Calculated properties

AM05 run on CaZnO2 (P4/mmm) (remark: doubtful: the cell and its end members may not have kept one structure) finished: mixing enthalpy with respect to Fm-3m CaO and Fm-3m ZnO = 108.7 meV/atom